compound & symmetry & system & method & remark & result \\
\hline
reaction SiC* → C* + Si* on γ-TiAl(110) & - & - & non-spin-polarized r2SCAN+rVV10//rev-vdW-DF2 in VASP & the same calculation in rev-vdW-DF2 missed its lab check; these minima needn't be the lowest & E$_{a}$,fwd (from the adjacent pre-TS minimum) 0.739 eV; reverse activation barrier from the local minimum immediately after the transition state 0.256 eV \\
amorphous InGaZnO$_{4}$ with a surface OH concentration of 6.9 per nm² & - & reaction O-H* + Si(OEt)4 → O-Si(OEt)3* + EtOH (first ligand exchange), 1.16 nm² cell & r2SCAN+rVV10 & not checked against measurements; one patch of a glass that a learned potential made & overall reaction energy, from separated reactants to separated products -1.11 eV; overall reaction energy at the best site found, separated reactants to separated products -1.16 eV; ΔE$_{rxn}$ from the separated reactants to the adsorbed products, prior to desorption -1.83 eV; energy required to desorb the gaseous product 0.72 eV \\
Pca2₁ HfO$_{2}$ & - & (111) film at -3% biaxial strain, single domain, axis 1 the long one and 3 along the polarization as counted from fluorite & r2SCAN+rVV10 & not checked against measurements & piezoelectric constant e$_{33}$ -2.07 C/m²; piezoelectric constant e$_{31}$ -1.11 C/m²; piezoelectric constant e$_{32}$ -1.65 C/m²; piezoelectric constant e$_{15}$ -0.10 C/m²; piezoelectric constant e$_{24}$ 0.73 C/m² \\
4-atom Ru cluster on CH$_{3}$-covered Si(111) with full coverage of one CH$_{3}$ on each top-layer Si atom & - & lowest form found, unreacted with the surface & rev-vdW-DF2 & the same calculation in r2SCAN+rVV10 missed its lab check & E/atom above the bulk metal 3.70 eV; E$_{b}$ = (E$_{slab}$ + n E$_{atom}$ − E$_{cluster}$/slab)/n 3.46 eV \\
otherwise H-covered Ge(001) with a (2×1) reconstruction & - & reaction Si3H8(g) → Si2H5* + SiH3* (dissociative adsorption) at the two atoms of one dimer (bare Ge and bare Ge), 2.56 nm² cell & rev-vdW-DF2//r2SCAN+rVV10 & not checked against measurements; one fragment hasn't reached its own site; other bonds change too & product energy referenced to the separated reactants -0.33 eV \\
gaseous Ru(EtCp)Et & - & name: ethyl(ethylcyclopentadienyl)ruthenium & ωB97M-V//ωB97X-D3(BJ) & - & Ru-centred 4d character of the orbital holding the additional electron in the structurally relaxed anion 58 %; C-centred 2p character of the orbital holding the additional electron in the structurally relaxed anion 28 %; Ru-centred 5s character of the orbital holding the additional electron in the structurally relaxed anion 5 %; residual weight of the relaxed anion's extra-electron orbital after projecting out the occupied free-atom shells 5 %; RMS radius of the excess-electron orbital in the relaxed anion 1.9 Å \\
HfZrO4 & Pc & Y on Zr's site, polar orthorhombic phase, Hf and Zr in alternate (001) planes, charge -1, atom: Y with 7 O at 2.15 to 2.35 Å, part of the defect & PBEsol ΔSCF on r2SCAN geometries & such values missed their lab check, which had only other elements & Y 3d core-level binding energy shift relative to substitutional Y on the Hf site in charge state -1 0.02 eV \\
single Rh adatom on a 1-ML pseudomorphic Rh film on Ru(0001) & - & - & r2SCAN+rVV10 & this method missed its lab check on metal adatoms; the added element's arrangement is assumed & E$_{b}$ of the adatom relative to the free atom (negative = bound) -4.153 eV \\
water molecule taken up intact or as two OH groups by an amorphous oxide of indium, gallium and zinc in the atomic ratio 2:1:2 & - & at a site beside a void where it rests at charge 0 as two hydroxyls, with O bonded to Ga at 2.10 Å, Zn at 2.19 Å, In at 2.28 Å, and O bonded to Ga at 1.92 Å, Zn at 2.20 Å, In at 2.22 Å & HSE06 (relaxed in HSE06) & a learned potential made the glass; not checked against measurements, and a related check on crystals missed; one site in one model & E(2 OH) − E(intact molecule) 0.04 eV \\
Ti single atom on pristine 2D hexagonal bilayer SiO$_{2}$, free-standing & - & at the transition state for passing through & r2SCAN+rVV10 & - & distance from the sheet's mid-plane 1.20 Å; q$_{Bader}$(Ti) 0.47 e; Hirshfeld magnetic moment of Ti 2.94 Bohr magnetons; total magnetic moment 4 Bohr magnetons; nearest-neighbour Ti–O distance 2.61 Å; nearest-neighbour Ti–Si distance 3.00 Å \\
low quartz (SiO$_{2}$) & - & C$_{Si}$–Ga$_{Si}$, charge 0, spin 1/2, about C1 symmetry, nucleus: Si with 4 O at 1.60 to 1.66 Å, 1.66 Å from the atom with the most spin & hybrid DFT (HSE06) & - & net spin within the atom's Voronoi cell -0.002 electrons; net s-electron spin within the atom's projector augmented-wave sphere -0.005 electrons; integrated p spin density inside the atomic PAW sphere -0.009 electrons; atomic d spin population ρ$_{d}$ (PAW sphere) 0.004 electrons \\
amorphous phase of In-Ga-Zn-O with 3:1:1 cation stoichiometry & - & O atom (bonded to 2 In and 1 Ga at 1.90 to 2.32 Å), defect-free, quenched sample 4 & DFT (r2SCAN) & such values missed their lab check; a learned potential made the glass & nuclear quadrupole coupling constant C_Q of ¹⁷O -3.67 MHz; η$_{Q}$ 0.79 \\
Ge-centred dangling bond with Si₂Ge back-bonds near the SiO$_{2}$/Si$_{0.75}$Ge$_{0.25}$(001) interface with Si$_{0.75}$Ge$_{0.25}$ at its own relaxed lattice constant & - & 1.4 Å into the Si0.75Ge0.25 from interface 1, total charge 0, reaction: Ge• + H2 → Ge-H + H & HISS + transition-state theory with a kT/h prefactor & one path at one site in one model; the released atom ends up bonded, not free; an end point may not be fully relaxed; the same calculation in HSE06 missed its lab check & common logarithm of the zero-point-corrected back-reaction rate in s⁻¹ at 125 °C 3.6; common logarithm of the zero-point-corrected back-reaction rate in s⁻¹ at 400 °C 7.6 \\
Si at the Σ7(321)[$\bar{1}$11] symmetric tilt GB in bcc Mo & - & substituting for Mo, 2.69 solute atoms per nm² & DFT (r2SCAN) & the solute changed the boundary's structure & d$_{min}$(Si-Mo) 2.48 Å; Bader charge of the Si solute -0.59 e; additional expansion perpendicular to the boundary plane vs. the clean boundary -0.15 Å \\
CHCHCHCC adsorbed on the Si-terminated (10$\bar{1}$1) surface of hexagonal MoSi$_{2}$ & - & - & rev-vdW-DF2 & this method missed its lab check & formation energy with CH$_{4}$(g) and H$_{2}$(g) as reference states 5.55 eV \\
MoNBr adsorbed on Mo/N-terminated β-Mo2N(001) & - & - & RPBE//rev-vdW-DF2 & the same calculation in rev-vdW-DF2 missed its lab check & formation energy referenced to solid Mo and gas-phase HBr, NH$_{3}$ and H$_{2}$ -0.63 eV \\